Q: What does r2SCAN+D3(BJ) give for HfSnTaTe₆ (space group P3m1, trigonal) (+3% uniaxial deformation along [112̄0])?
A: The length of lattice vector a is 3.937 Å, the c-axis length is 20.16 Å, the crystallographic density Dx is 7.494 g/cc, the mean nearest-neighbour (NN) spacing is 2.865 Å, the shortest Te–X distance (X in the first shell) is 2.825 Å and the longest Te–X distance (X = first-shell neighbor) is 2.921 Å.

Q: What does PBEsol give for FeSi (space group P2₁/c, monoclinic) (+0.8% uniaxial deformation along [100])?
A: The average DOS within approximately ±0.2 eV of the Fermi level is 0.922 states/eV per atom, the spin polarization around the Fermi energy is -23.29 %, the largest atomic spin magnetic moment is 0.799 μB, the strain energy is 0.832 meV atom⁻¹ and the σ (uniaxial, tension positive) is 2.895 GPa.